Q: What does MACE-MPA-0 (machine-learned potential) give for Ta on the Ti site (TaTi) in orthorhombic ZrTi2N4 (space group No. 63) (substituted fraction x = 1/12)?
A: The ΔE_sub is 0.13 eV.

Task: estimate the r2SCAN+rVV10 result for Cd substituting for Ag in AgAl4 (space group I4/mmm) (1 in 5) (remark: doubtful: it includes the strain energy of another functional's geometry).
Answer: ΔE_sub 0.58 eV

Q: What does PET-OMAD-S (machine-learned potential) give for Cd on the Zn site (CdZn) in tetragonal ZrCo2Zn (space group No. 123) (substituted fraction x = 1/8)?
A: The ΔE_sub is 0.74 eV.

Task: estimate the SevenNet-0+D3(BJ) (machine-learned potential) result for Hg substituting for Al (next to 1 In and 3 Se) in InGa2AlSe4 (space group P3m1) (1 in 6).
Answer: ΔE_sub 1.08 eV

Q: What does r2SCAN+D3(BJ)-ATM give for Ga on the Ge site (GaGe) in tetragonal Cu2ZnGeTe4 (space group No. 82) (substituted fraction x = 1/5)?
A: The ΔE_sub is -0.98 eV.

Task: estimate the MACE-MPA-0 (machine-learned potential) result for Sn substituting for Sb in Y2Pd6Sb3 (space group P31m) (1 in 9).
Answer: ΔE_sub 0.25 eV

Q: What does r2SCAN+SOC give for Sb on the Si site (SbSi) in orthorhombic Sc4Ga3Si (space group No. 25) (substituted fraction x = 1/4) (remark: doubtful: it includes the strain energy of another functional's geometry)?
A: The ΔE_sub is -0.04 eV.

Q: What does optB88-vdW give for Sn substituting for As in SrRh6GeAs3 (space group P-6m2) (1 in 9) (remark: doubtful: it includes the strain energy of another functional's geometry)?
A: The ΔE_sub is 0.35 eV.